Formula  Space group  Case  Theory  Remark  Result
Pd6InSn  P-6m2, No. 187  -  DFT-r2SCAN  -  mean density of states in a window of roughly ±0.4 eV centred on EF 0.457 states/eV per atom
Mg3Y3IrPt2  P-62m  (10-10) surface, 12.6 Å film  HISS  doubtful: it includes the strain energy of another functional's geometry  γ_surf 1.21 J/m2
In6Al3GaP2As8  C2, No. 5  -  MACE-MPA-0 (machine-learned potential)  -  B0 63 GPa
Hf4ZnN2S  P-6m2, No. 187  -  MGGAC  -  mean density of states in a window of roughly ±0.4 eV centred on EF 0.285 states/eV per atom
SrCa8Pd6  R-3  neutral Pd vacancy, 30-atom cell, from the pure elements  DFT (LDA)  doubtful: it includes the strain energy of another functional's geometry  E_form 1.68 eV
Hf4GeSi  I422  -  DFT-r2SCAN  -  E_form -0.75 eV/atom
In4Al4N2As3P3  Cm  -  DFT-r2SCAN  -  theoretical density 4.541 g cm⁻³; average nearest-neighbor distance 2.237 Å; unit-cell parameter a 13.37 Å; lattice parameter b 7.876 Å; lattice constant c 7.775 Å; interaxial angle β in the conventional cell 125.4 deg
Ba2CuO4  I4/mmm  Ag substituting for Cu, 1 in 5  r²SCAN+rVV10  -  mean density of states in a window of roughly ±0.4 eV centred on EF 0.480 states/eV per atom
Cu2ZnSiS3Te  Cm, No. 8  -  DFT (LDA)  -  effective mass of electrons 0.19 mₑ
CaAg2Se2  P-3m1  (11-20) surface, 8.6 Å film  DFT (LDA)  -  computed energy gap 0.70 eV
Hf3Ti2S4Se6  -  sheet  DFT-HSE06  doubtful  electron affinity 5.14 eV
TiNiSi2  -  slab cut parallel to the (100) plane, roughly 11 angstroms thick, using the ordered phase's crystallographic axes, outermost titanium atoms replaced by hafnium  DFT-HSE06  -  workfunction 4.22 eV
Ga5P3As2  Imm2  (010) surface, 9.8 Å film  DFT-r2SCAN  -  γ_surf 0.74 J/m2
hexagonal NbSi2  -  Cr(Nb) center, 16.7% Cr doping  DFT-r2SCAN  -  mean density of states in a window of roughly ±0.4 eV centred on EF 0.343 states/eV per atom
Nb4Si4BiSb3  I4mm  -  PET-OMat-S (machine-learned potential)  -  G_VRH 83.69 GPa; Young's modulus (Voigt–Reuss–Hill average) 205.2 GPa; highest phonon frequency at q = 0 for the cell used in the calculation 365.9 cm-1; mixing energy relative to NbSiSb and NbSiBi in the P4/nmm structure 7.176 meV per atom; VRH Poisson's ratio 0.226; longitudinal sound velocity vl (polycrystalline) 5.523 km s⁻¹
Au3Ag2In  Pmmn  (100) surface, 7.2 Å film  DFT-PBEsol  -  computed energy gap 0.00 eV